Compound	Case	Theory	Remark	Result
CN on N-precovered Rh(111) (6.0 N/nm²)	surface cell area 1.01 nm²	rev-vdW-DF2	this method missed its lab check on clean surfaces; the layer has a lower arrangement that the search missed	formation energy referenced to gas-phase CH₄, NH₃ and H₂ 2.73 eV; E_ads − E_ads(clean surface), positive if weaker 0.51 eV
NiCl on the Ni/Si-terminated NiSi(010) surface (b < a < c setting)	-	rev-vdW-DF2	this method missed its lab check	E_f [reference phases: Ni(s), HCl(g), H₂(g)] -1.60 eV
PtCl(CO)/PtSi(011), Si-terminated, axes b < a < c	-	rev-vdW-DF2	this method missed its lab check	E_f [Pt(s)/CH₄(g)/H₂O(g)/HCl(g)/H₂(g) references] 0.38 eV
interstitial O in amorphous In-Ga-Zn-O with an In:Ga:Zn atomic ratio of 3:1:1	at a site where it rests at charge 0 as a peroxide ion, with O bonded to In at 2.19 Å, In at 2.24 Å, and O bonded to Zn at 2.05 Å, In at 2.21 Å, In at 2.22 Å, Fermi level at the conduction band minimum, against ½O2	HSE	a learned potential made the glass; not checked against measurements, and a related check on crystals missed; a single hole may be bound too weakly; one site in one model	defect formation energy, q = -1 0.67 eV